| formula | space group | case | method | remark | formation energy from the elements [eV/atom] | measured |
|---|---|---|---|---|---|---|
| CsAgRuBr₅Cl | No. 1 | - | PET-OMat-S (machine-learned potential) | - | -0.82 | - |
| Sc5RuAu4 | P4/mmm | - | PBEsol | - | -0.79 | - |
| Mg₂LaZn₂Sn₂ | No. 166 | - | MACE-MPA-0 (machine-learned potential) | - | -0.31 | - |
| Co2AuCuSn4 | P-3m1 | - | HSE06 | doubtful: it includes the strain energy of another functional's geometry | 0.09 | - |
| Mo₃Al₂C | No. 213 | - | MACE-MPA-0 (machine-learned potential) | - | -0.19 | - |
| BaCa₃Sr₄Cd₈ | No. 160 | - | PBEsol | - | -0.21 | - |
| BaCuAs | No. 109 | - | HSE06 | doubtful: it includes the strain energy of another functional's geometry | -0.89 | - |
| SbAs₃Ag₄Se₈ | No. 166 | - | LDA | doubtful: it includes the strain energy of another functional's geometry | -0.08 | - |
| In₆Ga₄AsP₅Sb₄ | No. 5 | - | PBEsol | doubtful: it relaxed to a cell whose proportions differ from the given one's by over 8% | -0.13 | - |
| HfGeSi2O8 | Cmm2 | - | SevenNet-0 (machine-learned potential) | - | -2.50 | - |
| Ta₂Ti₃WRu₆ | No. 71 | - | HSE06 | - | -0.63 | - |
| Zr₆Sn₂Ge | No. 189 | - | r2SCAN | - | -0.67 | - |
| RhNi₃Se₈ | No. 164 | - | PET-OMat-S (machine-learned potential) | doubtful: it includes the strain energy of another functional's geometry | -0.30 | - |
| TeSeF | No. 2 | 2D form, layer number N = 1 | r2SCAN+D3(BJ) | - | -0.72 | - |
| CsSrTeF | No. 129 | - | SevenNet-0 (machine-learned potential) | - | -2.05 | - |
| Hf2ZrS4Se2 | Cm | sheet, 1 layer | r2SCAN+D3(BJ) | - | -1.70 | - |
| Zn₂Ga₂N₂SO | No. 6 | - | HSE06 | - | -0.72 | - |
| Hf₂Fe₂Cu | No. 15 | - | LDA | doubtful: it includes the strain energy of another functional's geometry | -0.18 | - |
| RuIrO4 | Cmmm | - | PBEsol | - | -1.02 | - |
| alpha-LiBi | - | - | PBEsol | - | -0.40 | - |
| HfTiTa2Ge2 | I4mm | - | mBEEF | doubtful: it includes the strain energy of another functional's geometry | -0.54 | - |
| Sc₅SiTe₅ | No. 12 | - | BEEF-vdW | doubtful: it includes the strain energy of another functional's geometry | -1.09 | - |
| La6As2SbBi3 | C2/m | - | r2SCAN | - | -1.51 | - |
| LiCaMgSiN₃ | No. 12 | - | PBEsol | - | -1.15 | - |
| Zr₃Ir | No. 223 | - | HSE06 | doubtful: it includes the strain energy of another functional's geometry | -0.47 | - |
| Ga₅As₄Sb | No. 119 | - | HSE06 | - | -0.40 | - |
| SnCoGe | No. 216 | - | r2SCAN | - | 0.06 | - |
| Pd₃PtGe₂ | No. 15 | - | SevenNet-0 (machine-learned potential) | - | -0.48 | - |
| RbSeS2 | P1 | - | PBEsol | - | -0.52 | - |
| ZrTiAs₂ | No. 186 | - | HSE06 | doubtful: it includes the strain energy of another functional's geometry | -1.19 | - |
| beta′-MoO3 | P21/c | - | r2SCAN | - | -2.07 | MoO3 (orthorhombic MoO3 type, Pnma): formation enthalpy -180.3 kcal/mol (298 K) |
| ScZrNi2 | Fm-3m | - | r2SCAN | - | -0.42 | - |